DFT results

Formula & Symmetry & Case & Theory & Result \\
\hline
orthorhombic W$_5$Ti$_7$ & Cmmm & (001) biaxial strain, ε = -3% & PET-MAD-S 1.6 (machine-learned potential) & energy relative to the unstrained cell 16.72 meV/atom; mean in-plane stress, positive in tension -5.749 GPa \\
hexagonal Cu$_7$Al & P$\bar{6}$m2 & - & SevenNet-l3i5 (machine-learned potential) & volume 12.1 Å³ per atom \\
SnSi3S8 & C2 & - & HSE06 & volume 24.3 Å³ per atom \\
tetragonal Ti$_2$EuLaO$_6$ & P4/mmm & - & PET-OMat-S (machine-learned potential) & elastic constant C44 71.48 GPa; Poisson's ratio (Hill average) 0.291; longitudinal speed of sound in a polycrystal 6.653 km/s; transverse speed of sound in a polycrystal 3.611 km/s; elastic Debye temperature 519.3 K \\
rhombohedral GaTlF$_6$ & R$\bar{3}$ & (0001) biaxial strain, ε = +1.5% & r²SCAN & mean electron mass 0.57 electron masses \\
V5MnNi4 & P4/mmm & - & MACE-MPA-0 (machine-learned potential) & elastic constant C44 84.72 GPa; Poisson's ratio (Hill average) 0.372; longitudinal speed of sound in a polycrystal 5.467 km/s; transverse speed of sound in a polycrystal 2.465 km/s; elastic Debye temperature 360.4 K \\
monoclinic Ga$_2$As$_2$Se$_3$Te$_3$ & P2/m & lattice fixed to that of Ga$_2$Sb$_2$Se$_3$Te$_3$ & r2SCAN+D3(BJ) & density of states within about 0.2 eV of the Fermi level 0.387 states/eV per atom; shear modulus (Hill average) 11.48 GPa; Young's modulus (Hill average) 27.44 GPa; Poisson's ratio (Hill average) 0.196; longitudinal speed of sound in a polycrystal 2.339 km/s; transverse speed of sound in a polycrystal 1.439 km/s \\
monoclinic HfSiGe$_2$O$_8$ & C2/m & ordered C2/m structure with 33% unlike-atom pairs & MACE-MPA-0 (machine-learned potential) & energy relative to the C2/m order with 67% unlike pairs 20.62 meV/atom \\